Calculated properties

According to AM05, ScHfRuFe intermetallic (F-43m, #216) has a V/N of 15.4 Å³/atom.
According to HSE06 hybrid DFT, Sn2OH2 (C2/m, #12) (in the unit cell of Sn2OF2) has a calculated E_gap of 0.70 eV.